a calculation of effective masses (r2SCAN on HSE06's structure, without spin-orbit coupling) predicts that 4H-silicon carbide (P63mc) has an absolute CBM offset between spin channels of 0.00 eV, a splitting between the lowest and next conduction bands at the conduction band minimum of 0.16 eV, a minimum energy spacing between the highest and second-highest valence bands near the band edge of 0.00 eV, a mh* along the lightest direction of 1.26 m_0, a highest hole effective mass in any crystal direction of 1.29 m_0 and a depth of the highest opposite-spin valence state below the valence band maximum of 0.00 eV. When SiC (P63mc) is measured, the hole mass is 1 m_e (4H, 300 K).